Computed values

compound	symmetry	system	theory	remark	result
interstitial B inside the layer in free-standing monolayer InSe	-	-	rev-vdW-DF2	the same atoms are lower as another defect; such values missed their lab check	E(+/0) - E_VBM 1.15 eV; donor ionization energy (+/0) 0.32 eV; defect level ε(+1/0) with respect to the vacuum level -5.01 eV; acceptor ionization energy (0/−) 1.27 eV; E_CBM - E(0/−) 0.20 eV; defect level ε(0/-1) with respect to the vacuum level -4.89 eV
alpha-quartz GeO2	-	Pd_Ge	r2SCAN with HSE06 band edges	not converged with the cell's size; less sure for a partly filled d or f shell; an unsure finite-size correction; the host's gap may be too narrow	E(3+/+) - E_VBM 1.12 eV; E_CBM - E(3+/+) 4.37 eV
4H-SiC	P63mc	P on Si's site next to a vacancy of Si, on the hexagonal site of Si and the quasi-cubic site of Si, net spin 3 μB at charge 0 and 2 μB at charge -1, in a metastable form at charge -1	HISS	the spin is unsure; this method missed its lab check	acceptor ionization energy (0/−) 2.22 eV; E_CBM - E(0/−) 1.46 eV
ferroelectric LiNbO3	R3c	interstitial Ag	DD-RSH-CAM	a lower state may be missing; less sure for a partly filled d or f shell; an unsure finite-size correction; a charge may not be stable; this method missed its lab check	E(5+/4+) - E_VBM 1.48 eV; E_CBM - E(5+/4+) 4.71 eV